Computed values

Compound, Symmetry, Method, Result
C16H14S4, P21/c, r2SCAN+rVV10, average Bader volume of C 10.6 Å^3; average Bader volume of H 6.2 Å^3; average Bader volume of S 28.0 Å^3
CoPt4Cu2, Cmmm, DFT-r2SCAN, average Bader volume of Co 10.3 Å^3; average Bader volume of Pt 16.5 Å^3; average Bader volume of Cu 10.2 Å^3
Y₂FeGaC, P4/mmm, DFT-r2SCAN, average Bader volume of Y 15.7 Å^3; average Bader volume of Fe 17.1 Å^3; average Bader volume of Ga 30.1 Å^3; average Bader volume of C 14.7 Å^3
La₂Ni₄PtAs₃, P-4m2, DFT-r2SCAN, average Bader volume of La 20.1 Å^3; average Bader volume of Ni 13.1 Å^3; average Bader volume of Pt 20.5 Å^3; average Bader volume of As 19.3 Å^3
La2ZnGa4Al3, P-4m2, DFT-r2SCAN, average Bader volume of La 23.4 Å^3; average Bader volume of Zn 17.8 Å^3; average Bader volume of Ga 25.4 Å^3; average Bader volume of Al 12.4 Å^3
strontium monoaluminate (SrAl₂O₄), C2, DFT-r2SCAN, average Bader volume of Sr 18.0 Å^3; average Bader volume of Al 3.5 Å^3; average Bader volume of O 17.9 Å^3
Mg₃NiPt₂, Cmmm, DFT-r2SCAN, average Bader volume of Mg 5.2 Å^3; average Bader volume of Ni 19.6 Å^3; average Bader volume of Pt 27.2 Å^3
MgAu₃Ga, Pmmn, DFT-r2SCAN, average Bader volume of Mg 6.0 Å^3; average Bader volume of Au 23.5 Å^3; average Bader volume of Ga 14.7 Å^3
Y3AgAl3Sn2, P-62m, DFT-r2SCAN, average Bader volume of Y 17.0 Å^3; average Bader volume of Ag 27.4 Å^3; average Bader volume of Al 17.8 Å^3; average Bader volume of Sn 35.5 Å^3
Rb₄CuCd₃F₁₂, I4/mmm, r2SCAN+U, average Bader volume of Rb 24.6 Å^3; average Bader volume of Cu 9.0 Å^3; average Bader volume of Cd 13.6 Å^3; average Bader volume of F 14.9 Å^3
RbK3Tl4Br8, R-3m, r2SCAN+rVV10, average Bader volume of Rb 28.0 Å^3; average Bader volume of K 22.1 Å^3; average Bader volume of Tl 33.6 Å^3; average Bader volume of Br 43.8 Å^3
Hf₂NbSi₂, P4/mbm, DFT-r2SCAN, average Bader volume of Hf 14.5 Å^3; average Bader volume of Nb 18.2 Å^3; average Bader volume of Si 19.5 Å^3
BaTi₃Nb₄O₁₇, Cmcm, DFT-r2SCAN, average Bader volume of Ba 25.9 Å^3; average Bader volume of Ti 7.0 Å^3; average Bader volume of Nb 9.0 Å^3; average Bader volume of O 13.6 Å^3
Y12Fe6Al, Im-3, DFT-r2SCAN, average Bader volume of Y 20.9 Å^3; average Bader volume of Fe 27.9 Å^3; average Bader volume of Al 45.3 Å^3
PbSF, Cmce, r2SCAN+rVV10, average Bader volume of Pb 21.8 Å^3; average Bader volume of S 24.2 Å^3; average Bader volume of F 14.7 Å^3
LaNi₄ZnGa₂, R-3m, DFT-r2SCAN, average Bader volume of La 22.5 Å^3; average Bader volume of Ni 14.4 Å^3; average Bader volume of Zn 10.8 Å^3; average Bader volume of Ga 14.2 Å^3
TaPdAu2, P21/m, DFT-r2SCAN, average Bader volume of Ta 14.0 Å^3; average Bader volume of Pd 16.2 Å^3; average Bader volume of Au 18.6 Å^3
NiAlSi, R-3m, DFT-r2SCAN, average Bader volume of Ni 19.4 Å^3; average Bader volume of Al 6.1 Å^3; average Bader volume of Si 15.8 Å^3
C₁₂HNF₁₀, C2, r2SCAN+rVV10, average Bader volume of C 7.8 Å^3; average Bader volume of H 3.9 Å^3; average Bader volume of N 12.7 Å^3; average Bader volume of F 14.7 Å^3
Zr2IrZn16, R3m, DFT-r2SCAN, average Bader volume of Zr 16.5 Å^3; average Bader volume of Ir 20.7 Å^3; average Bader volume of Zn 14.1 Å^3
Ni₂Ga₃, P-3m1, DFT-r2SCAN, average Bader volume of Ni 12.9 Å^3; average Bader volume of Ga 14.1 Å^3
C₂H₁₀ClN₂O₂P, P2₁, r2SCAN+rVV10, average Bader volume of C 9.9 Å^3; average Bader volume of H 3.7 Å^3; average Bader volume of P 4.1 Å^3; average Bader volume of O 16.4 Å^3; average Bader volume of N 12.6 Å^3; average Bader volume of Cl 34.1 Å^3
Ca₅CuGa₄, P4/mmm, DFT-r2SCAN, average Bader volume of Ca 14.8 Å^3; average Bader volume of Cu 30.6 Å^3; average Bader volume of Ga 33.5 Å^3
ZrTiAgAu, P4mm, DFT-r2SCAN, average Bader volume of Zr 17.0 Å^3; average Bader volume of Ti 14.3 Å^3; average Bader volume of Ag 19.9 Å^3; average Bader volume of Au 22.9 Å^3
Y₄C₂O, Imma, DFT-r2SCAN, average Bader volume of Y 16.5 Å^3; average Bader volume of C 19.7 Å^3; average Bader volume of O 15.9 Å^3
Ti₃GaCN, P-3m1, DFT-r2SCAN, average Bader volume of Ti 9.0 Å^3; average Bader volume of Ga 21.6 Å^3; average Bader volume of C 12.6 Å^3; average Bader volume of N 11.5 Å^3
Ca₅Zn₄Ge, P4/mmm, DFT-r2SCAN, average Bader volume of Ca 15.2 Å^3; average Bader volume of Zn 32.9 Å^3; average Bader volume of Ge 34.9 Å^3
HfRuIrIn, F-43m, DFT-r2SCAN, average Bader volume of Hf 12.2 Å^3; average Bader volume of Ru 18.3 Å^3; average Bader volume of Ir 21.5 Å^3; average Bader volume of In 14.5 Å^3
CsBaPO₄, P2₁/m, DFT-r2SCAN, average Bader volume of Cs 37.1 Å^3; average Bader volume of Ba 24.9 Å^3; average Bader volume of P 2.9 Å^3; average Bader volume of O 17.9 Å^3
La₄IrPt₂, C2/m, DFT-r2SCAN, average Bader volume of La 27.2 Å^3; average Bader volume of Ir 34.0 Å^3; average Bader volume of Pt 33.4 Å^3
Cr3Se3S, Cm, DFT-r2SCAN, average Bader volume of Cr 10.9 Å^3; average Bader volume of Se 26.3 Å^3; average Bader volume of S 24.4 Å^3
Rh₃Au₂Bi₈, Cmmm, r2SCAN+rVV10, average Bader volume of Rh 19.7 Å^3; average Bader volume of Au 25.4 Å^3; average Bader volume of Bi 26.8 Å^3